Simulation summary

Compound & Functional & Remark & Result \\
\hline
amorphous Hf$_{17.1}$Si$_{8.4}$Ti$_{6.4}$Al$_{1.7}$O$_{66.4}$ & r²SCAN+rVV10 & a learned potential made the glass & dens. 6.364 g/cm³; Young's modulus of elasticity 124 GPa; average cation coordination 5.52; mean nearest-neighbour bond distance 1.976 Å; energy of formation from the elements -3.41 eV/atom \\
amorphous Ta$_{19.3}$Si$_{10.8}$O$_{69.9}$ & r²SCAN+rVV10 & a learned potential made the glass & dens. 5.520 g/cm³; Young's modulus of elasticity 72.8 GPa; average cation coordination 4.88; mean nearest-neighbour bond distance 1.843 Å; energy of formation from the elements -2.99 eV/atom \\
amorphous Zn$_{28}$Hf$_{11.1}$Mg$_{5.3}$O$_{55.6}$ & r²SCAN+rVV10 & a learned potential made the glass & dens. 6.516 g/cm³; Young's modulus of elasticity 105 GPa; average cation coordination 4.70; mean nearest-neighbour bond distance 2.022 Å; energy of formation from the elements -2.38 eV/atom \\
amorphous arsenic-antimony-tellurium-selenium (13 at.% As, 10 at.% Sb, 53 at.% Te and 24 at.% Se) & r²SCAN+rVV10 & a learned potential made the glass & dens. 5.412 g/cm³; Young's modulus of elasticity 18.2 GPa; average coordination number 2.40; mean nearest-neighbour bond distance 2.704 Å; energy of formation from the elements 0.0350 eV/atom \\
amorphous antimony-tellurium-sulfur (41 at.% Sb, 47 at.% Te and 12 at.% S) & r²SCAN+rVV10 & a learned potential made the glass & dens. 5.562 g/cm³; Young's modulus of elasticity 20.2 GPa; average coordination number 2.61; mean nearest-neighbour bond distance 2.824 Å; energy of formation from the elements -0.0397 eV/atom \\
amorphous Al$_{17.4}$Zr$_{12.7}$Hf$_{6.2}$O$_{63.8}$ & r²SCAN+rVV10 & a learned potential made the glass & dens. 5.291 g/cm³; Young's modulus of elasticity 147 GPa; average cation coordination 5.52; mean nearest-neighbour bond distance 1.995 Å; energy of formation from the elements -3.47 eV/atom \\
amorphous Hf$_{28.2}$Al$_{5.5}$Zr$_{2.9}$O$_{49.5}$N$_{14}$ & r²SCAN+rVV10 & a learned potential made the glass & dens. 8.709 g/cm³; Young's modulus of elasticity 167 GPa; average cation coordination 5.91; mean nearest-neighbour bond distance 2.085 Å; energy of formation from the elements -3.19 eV/atom \\
amorphous Sn40Al24Zr23In13 oxide & r²SCAN+rVV10 & a learned potential made the glass & dens. 5.624 g/cm³; Young's modulus of elasticity 129 GPa; average cation coordination 5.67; mean nearest-neighbour bond distance 2.040 Å; energy of formation from the elements -2.53 eV/atom \\
amorphous cobalt-tantalum (88 at.% Co and 12 at.% Ta) & DFT (r2SCAN) & a learned potential made the glass & dens. 10.43 g/cm³; average coordination number 12.6; mean nearest-neighbour bond distance 2.560 Å; energy of formation from the elements 0.0756 eV/atom \\
amorphous nickel-phosphorus-nitrogen (65 at.% Ni, 19 at.% P and 16 at.% N) & DFT (r2SCAN) & a learned potential made the glass & dens. 7.019 g/cm³; average coordination number 9.57; mean nearest-neighbour bond distance 2.373 Å; energy of formation from the elements -0.130 eV/atom \\
amorphous germanium-arsenic-tellurium-selenium (22 at.% Ge, 6 at.% As, 49 at.% Te and 23 at.% Se) & r²SCAN+rVV10 & a learned potential made the glass & dens. 5.076 g/cm³; Young's modulus of elasticity 19.0 GPa; average coordination number 2.55; mean nearest-neighbour bond distance 2.583 Å; energy of formation from the elements -0.0119 eV/atom \\
amorphous Y45Zr34Ta21 oxide & r²SCAN+rVV10 & a learned potential made the glass & dens. 6.145 g/cm³; Young's modulus of elasticity 127 GPa; average cation coordination 6.53; mean nearest-neighbour bond distance 2.192 Å; energy of formation from the elements -3.64 eV/atom \\
amorphous germanium-arsenic-sulfur (10 at.% Ge, 32 at.% As and 58 at.% S) & r²SCAN+rVV10 & a learned potential made the glass & dens. 3.055 g/cm³; Young's modulus of elasticity 15.3 GPa; average coordination number 2.52; mean nearest-neighbour bond distance 2.285 Å; energy of formation from the elements -0.132 eV/atom \\
amorphous Si25Ag21Se54 & r²SCAN+rVV10 & a learned potential made the glass & dens. 4.834 g/cm³; Young's modulus of elasticity 30.6 GPa; average coordination number 3.59; mean nearest-neighbour bond distance 2.507 Å; energy of formation from the elements -0.270 eV/atom \\
amorphous Si$_{37.8}$Sr$_{5.2}$O$_{9.7}$N$_{47.4}$ & r²SCAN+rVV10 & a learned potential made the glass & dens. 3.225 g/cm³; Young's modulus of elasticity 187 GPa; average cation coordination 4.39; mean nearest-neighbour bond distance 1.932 Å; energy of formation from the elements -1.43 eV/atom \\
amorphous Si$_{24.8}$Ba$_{12.8}$O$_{62.4}$ & r²SCAN+rVV10 & a learned potential made the glass & dens. 3.670 g/cm³; Young's modulus of elasticity 56.1 GPa; average cation coordination 5.22; mean nearest-neighbour bond distance 2.206 Å; energy of formation from the elements -3.14 eV/atom \\